DFT results

- PbIrFeMo (space group R3m, no. 160): r²SCAN-L magnetization M 0.00 μ_B/atom
- Zn4HgS3Se2 (space group Imm2, no. 44): optB88-vdW theoretical lowest direct band-gap energy E_dir 0.744 eV
- Bi4Hg3La3 (space group I-43d, no. 220): MACE-MPA-0 (machine-learned potential) lowest zone-center optical phonon frequency (negative if imaginary) 16.31 cm⁻¹
- Bi4Se7S (space group Cm), -2.4% uniaxial strain along [010]: HSE06+D3(BJ) theoretical lowest direct band-gap energy E_dir 1.303 eV
- Zn2HgMg3S6 (space group P1, no. 1), Cm site ordering, fraction of unlike pairs = 33%: HSE06 theoretical band-gap energy 2.87 eV
- GaNbF3 (space group Pm-3m, no. 221): r²SCAN density of states within about 0.2 eV of the Fermi energy 1.262 states/eV per atom
- thiourea (CH4N2S) phase VI: r²SCAN+D3(BJ) longest S–X distance (X = first-shell neighbor) 1.711 Å
- Cr5Ta3 (space group Cmmm, no. 65), under uniaxial strain of -1.5% in the [010] direction: PBEsol theoretical band-gap energy 0.00 eV
- Ti3ZrSe12 (space group Cm, no. 8), under uniaxial strain of +1% in the [100] direction: r²SCAN+D3(BJ) theoretical band-gap energy 0.29 eV
- MgSmPd4In2 (space group R-3m): MACE-MPA-0 (machine-learned potential) lowest zone-center optical phonon frequency (negative if imaginary) 57.87 cm⁻¹
- Zn3MgSe3Te (space group P3m1, no. 156): HLE16 average high-frequency dielectric constant 4.998, long-wavelength index of refraction (isotropic average) 2.236
- CuSr2N2O8 (space group C2/m, no. 12): r²SCAN reflectivity at 589 nm 12.34 %, real refractive index (589 nm) 2.070, Im(ñ) at 589 nm 0.142, real refractive index (193 nm) 1.957, Im(ñ) at 193 nm 0.349
- Ga2SeSTe (space group Cc, no. 9), sheared by +3% between the [010] and [001] axes: HSE06 threshold energy for strong absorption (10 per micrometer) 3.223 eV, reflectivity at 589 nm 20.88 %, real refractive index (589 nm) 2.683, Im(ñ) at 589 nm 0.000, real refractive index (193 nm) 2.375, Im(ñ) at 193 nm 2.093
- Sc2AuAl (space group P4/mmm): HSE06 density of states within about 0.2 eV of the Fermi energy 0.426 states/eV per atom, average vF 5.427 10⁵ m/s, Young's modulus E in the Hill approximation 122.8 GPa, elastic tensor component C11 142.2 GPa, elastic tensor component C12 58.16 GPa, elastic tensor component C13 80.72 GPa
- Al3CuAs2S2 (space group P-4m2, no. 115): r²SCAN bulk modulus B 82 GPa
- In3AlN2P2 (space group Pmm2): r²SCAN volume 18.7 A^3/atom
- Ni6FeMn (space group P4/mmm, no. 123), external pressure of 8 GPa: PBEsol magnetization M 1.17 μ_B/atom
- TiVCN (space group R3m, no. 160): r²SCAN crystallographic density Dx 5.579 g/cm^3, avg. NN distance rNN 2.085 Å, unit-cell parameter a 2.967 Å, cell length c 14.62 Å, avg. NN distance at the Ti site (6 neighbors) 2.119 Å
- Au2ZnSiSe4 (space group Pmn21): PBEsol electron effective mass m* 0.24 m_0
- μ-Co6Nb7, under uniaxial strain of +0.5% in the [11-20] direction: PBEsol volume 13.8 A^3/atom
- MnCoPtAl (space group F-43m), -1% biaxial strain in the (110) plane: PBEsol magnetization M 1.25 μ_B/atom
- HgAg2SiSe3Te (space group Cm, no. 8), -1.5% (010) biaxial strain: r²SCAN energy difference ΔE with respect to the unstrained lattice 2.752 meV atom⁻¹, mean in-plane normal stress in the tension-positive convention -1.056 GPa
- PbFe5 (space group Cmmm, no. 65): MVS magnetization M 2.25 μ_B/atom
- CH8N4O4S (space group P-1, no. 2): HSE06+D3(BJ) (remark: doubtful: it includes the strain energy of another functional's geometry) E_f -0.69 eV atom⁻¹
- Mn2Fe3Zn4 (space group P-3m1), at 12 GPa: rVV10 density of states within about 0.2 eV of the Fermi energy 0.690 states/eV per atom, spin polarization around the Fermi energy -3.76 %, largest atomic spin magnetic moment 2.742 μB
- Al5Rh2Ti (space group Cm, no. 8), lattice parameters set to TiNi2Al5 values: r²SCAN density of states within about 0.2 eV of the Fermi energy 0.489 states/eV per atom
- PbCaTeO6 (space group P312, no. 149): PBEsol (remark: without LO-TO splitting) ω_max(Γ) 656 cm⁻¹
- TlCuSe2 (space group P-4m2, no. 115): PBEsol lowest zone-center optical phonon frequency (negative if imaginary) 42.42 cm⁻¹
- Ti4Bi2NaCsO12 (space group Amm2, no. 38), -0.5% (001) biaxial strain: PBEsol (remark: doubtful) mh* (harmonic average over directions) 1.484 m_0
- Pt8TaZr (space group Cmmm, no. 65): SCAN theoretical band-gap energy 0.00 eV
- gamma-zirconium monohydride, -0.8% (001) biaxial strain: PET-MAD-S 1.6 (machine-learned potential) energy difference ΔE with respect to the unstrained lattice 0.752 meV atom⁻¹, mean in-plane normal stress in the tension-positive convention -1.154 GPa
- WK3O4F (space group P-43m, no. 215): PET-OMat-S (machine-learned potential) (remark: without LO-TO splitting) ω_max(Γ) 879 cm⁻¹